Computed values

Within HSE06, NiMg6O8 (space group Fm-3m) is found to have a conduction-band effective mass of 0.92 m_0. NbHf4N4(001) surface (space group I4/m) (6.8 Å thick) was studied in PBEsol, where its surface formation energy equals 1.86 J m⁻². A two-dimensional structure of AlGaSe3 (space group Cmc21) (3 layers thick) was studied in HISS+SOC, where its calculated smallest valence-to-conduction band gap at the same k-point equals 3.154 eV. Within r2SCAN, a V_Te^{0} center in Cd8S5SeTe2 (space group Pmm2) (32-atom supercell, referenced to the pure elements) is found to have a formation energy of 2.74 eV. Within r2SCAN, IrMgRbCl6(11-20) surface (space group P312) (6.3 Å thick) is found to have a surface formation energy of 0.38 J m⁻². An O_i^{0} center in Rb2As3 (space group Fmmm) (Rb-rich limit, 30-atom supercell) was studied in r2SCAN, where its formation energy equals -1.97 eV. Ir substituting for Sn in SnSb2Te4 (space group R-3m) (1 in 4) was studied in r2SCAN+rVV10, where its lattice constant a equals 4.321 Å, its cell parameter along the c axis equals 41.12 Å, its average nearest-neighbor distance at the 6-coordinate dopant site equals 2.730 Å and its atomic volume change ΔΩ/Ω_0 equals -2.830 %. Within DD-r2SCANH, a H_i^{0} center in W2InKO8 (space group P-3m1) (simulation box of 36 atoms) (remark: doubtful) is found to have a calculated largest energy gap near the Fermi level of 4.578 eV. A Cu_Mg center (site 1 of 2) in Zr12HfMg3 (space group P4/mmm) (1 in every 6 substituted) was studied in HSE06, where its substitutional energy equals 0.34 eV. Zn substituting for Cu in La3Cu4Al4 (space group I-42m) (1 in 12) was studied in r2SCAN, where its lattice constant a equals 7.710 Å, its cell parameter along the c axis equals 7.709 Å, its average nearest-neighbor distance at the 4-coordinate dopant site equals 2.570 Å and its atomic volume change ΔΩ/Ω_0 equals 0.546 %. VMoC2(10-10) surface (space group P-3m1) (7.4 Å thick) was studied in r2SCAN, where its mean nearest-neighbour distance equals 2.065 Å, its slab thickness d between the centres of the outermost atoms equals 6.170 Å and its shortest interatomic distance equals 1.986 Å. CdLi2SiS4 (space group I-4) was studied in LDA (remark: doubtful: it includes the strain energy of another functional's geometry), where its enthalpy of formation equals -1.06 eV per atom.